compound; system; theory; remark; result
overlayer of C6H6 on the Si-terminated hexagonal MoSi2(10-11) surface; 1.07 nm² of surface per periodic cell; optB88-vdW//rev-vdW-DF2; not checked against measurements; integral adsorption energy per adsorbate at 1.9 nm⁻² (negative if bound) -0.01 eV
NO adsorbed on Rh(211); 1.07 nm² of surface per periodic cell; RPBE//rev-vdW-DF2; -; "integral adsorption energy per adsorbate at 0.9 nm⁻² (negative if bound) -2.37 eV; integral adsorption energy per adsorbate at 3.7 nm⁻² (negative if bound) -2.30 eV; integral adsorption energy per adsorbate at 5.6 nm⁻² (negative if bound) -2.17 eV; integral adsorption energy per adsorbate at 7.5 nm⁻² (negative if bound) -2.05 eV; integral adsorption energy per adsorbate at 9.4 nm⁻² (negative if bound) -1.90 eV; integral adsorption energy per adsorbate at 11.2 nm⁻² (negative if bound) -1.78 eV"